crystal & space group & case & functional & strain-induced change in total energy [meV atom⁻¹] & half-trace of the in-plane stress tensor (compression negative) [GPa] \\
\hline
AuHgPb$_8$ & C222, #21 & +1.5% isotropic strain within the (010) plane & MACE-MPA-0 (machine-learned potential) & 0.597 & 0.209 \\